First-principles data

Formula  System  Functional  Remark  Shortest N_ads–Ta_surf bond distance [Å]
NO(ads) on bare cubic-phase TaN(100), distorted  molecular adsorption, coverage 0.65 nm⁻²  RPBE  the thin slab distorts; the surface is metastable, as it has a lower form; a bond of the surface opens  1.84